Q: What does r2SCAN molecular dynamics give for one impact of a neutral 5 eV F atom on a-SiO₂ with 1.4 free OH/nm² (impacting along the normal, with in-plane distances of 0.34 Å from O (0.6 Å below the surface top) and 1.46 Å from Si (1.2 Å below the surface top), at 0 K) (remark: the total energy wasn't well conserved; one trajectory, not a mean; a learned potential made the glass)?
A: The highest single-atom oxygen recoil energy in the target is 3.84 eV, the highest single-atom silicon recoil energy in the target is 1.24 eV and the highest single-atom hydrogen recoil energy in the target is 0.39 eV.